Calculated properties

Calculations on the (010) surface plane of Ti-Co-Al compound TiCo₆Al₅ in Cmmm, #65 (film 18.1 angstroms in thickness) with HSE06 hybrid DFT (remark: doubtful: it includes the strain energy of another functional's geometry) yield a surface energy of 2.12 J/m2.
Calculations on vanadium at the Ti position in C11b Ti₂Pd (with 5.56% vanadium) with DFT (PBEsol) (remark: doubtful: the average over energy may be far from the value at the Fermi level itself, and can even change the other way) yield a density of states within about 0.4 eV of the Fermi level of 0.819 states/eV per atom.
Calculations on ZrTiSe4 in P2/m with r2SCAN+rVV10 (remark: doubtful: the average over energy may be far from the value at the Fermi level itself, and can even change the other way) yield a density of states within about 0.4 eV of the Fermi level of 0.179 states/eV per atom.
Calculations on V_Al× (12-fold site) in Lu-Fe-Al compound LuFe₄Al₈ in I4/mmm, #139 (relative to the pure elements, supercell of 26 atoms) with r2SCAN meta-GGA (remark: doubtful: it includes the strain energy of another functional's geometry) yield a formation energy of 2.60 eV.
Calculations on a neutral La vacancy in LaScGa2 in P4/mmm (32-atom cell, from the pure elements) with PET-OMat-S (machine-learned potential) yield a formation energy of 1.49 eV.
With AM05, we obtain for V_Ti× (next to 1 Co, 5 Pt, 5 Si and 4 Ti) in Ti₄CoPt₃Si₄ (titanium cobalt platinum silicide) in Pm, #6 (relative to the pure elements, supercell of 24 atoms) (remark: doubtful: it includes the strain energy of another functional's geometry) a formation energy of 3.87 eV.
With r2SCAN+rVV10, we obtain for the (100) surface plane of Ti-Co-In compound Ti₂Co₂In in P4/mbm, #127 (film 10.5 angstroms in thickness) (remark: doubtful: it includes the strain energy of another functional's geometry) a surface energy of 2.22 J/m2.
With HSE06 hybrid DFT, we obtain for V_C× in Ti₃GaC (titanium gallium carbide) in Cmmm, #65 (relative to the pure elements, supercell of 30 atoms) (remark: doubtful: it includes the strain energy of another functional's geometry) a formation energy of 2.78 eV.
Calculations on Cd_Al in Ag-Zn-Al compound Ag₂Zn₃Al₂ in C2/m, #12 (1 of 8 replaced) with HSE06 hybrid DFT (remark: doubtful: it includes the strain energy of another functional's geometry) yield a substitution energy of 0.09 eV.
With DFT (PBEsol), we obtain for I_Te in Na₃TeH in P6₃/mmc, #194 (1 of 6 replaced) a substitution energy of 0.72 eV.
With r2SCAN+D3(BJ), we obtain for an atomically thin sheet of TaMoS₃Se in Cm, #8 (3 layers thick) a mean distance to the nearest neighbour of 2.445 Å, a height between the outermost atoms of 15.52 Å and a mean spacing of the layers of 6.136 Å.
Calculations on Pb_Ta (next to 4 Mo and 4 W) in Ta-W-Mo compound Ta₄W₃Mo in Pmmm, #47 (1 of 16 replaced) with DFT (PBEsol) yield a density of states within about 0.4 eV of the Fermi level of 0.728 states/eV per atom.
Calculations on ZrPo in P6₃/mmc, #194 with HSE03 yield a calculated band gap of 0.00 eV.
With PET-OMat-S (machine-learned potential), we obtain for the Au-Ag-In compound Au₂AgIn₂ in Pmmn, #59 a formation energy of -0.17 eV/atom.
Calculations on K_La (next to 1 Bi, 3 Sb and 2 Te) in La₆BiSb₃Te₂ in P-1, #2 (1 of 18 replaced) with HSE06 hybrid DFT yield a substitution energy of 1.78 eV.
With SCAN+rVV10, we obtain for the (100) surface of TlAlPo2 in I4/mcm (8.6 Å film) an ionization energy of 5.40 eV.
Calculations on I_S (site 1 of 4) in 6R-tantalum disulphide in R3m, #160 (with 25% iodine) with HSE06 hybrid DFT yield a density of states within about 0.4 eV of the Fermi level of 0.427 states/eV per atom.
Calculations on a (100) film of Rh3Sn4 (about 12 Å thick, with Ni for the outermost Rh) with HSE06 hybrid DFT yield a density of states within about 0.2 eV of the Fermi level of 0.402 states/eV per atom.
With DFT (PBEsol), we obtain for NpNi₂Ge₂ (neptunium nickel germanide) in I4/mmm, #139 (remark: not the ground state) a density of states within about 0.2 eV of the Fermi level of 2.113 states/eV per atom, a spin polarisation near the Fermi level of 57.14 % and a largest spin moment on one atom of 3.407 μB.
With r2SCAN meta-GGA, we obtain for Ca₂Ni₃CuSi₂ (calcium nickel copper silicide) in P3m1, #156 a density of states within about 0.4 eV of the Fermi level of 0.478 states/eV per atom.
With WC, we obtain for B substituting for C (next to 3 Hf and 3 Nb) in Hf2Nb2Ti3C7 in R-3m (14.3% B) a density of states within about 0.4 eV of the Fermi level of 0.236 states/eV per atom.
With HSE06 hybrid DFT, we obtain for S_C (next to 6 V) in NbVC (niobium vanadium carbide) in P3m1, #156 (1 of 12 replaced) a density of states within about 0.4 eV of the Fermi level of 0.354 states/eV per atom.
With r2SCAN meta-GGA, we obtain for VTaGe (vanadium tantalum germanide) in P-62m, #189 a volume of 15.4 Å³/atom.
With DFT-LDA, we obtain for Li₂YLuF₈ (lithium yttrium lutetium fluoride) in I-4, #82 (remark: doubtful: it includes the strain energy of another functional's geometry) a formation energy of -3.96 eV/atom.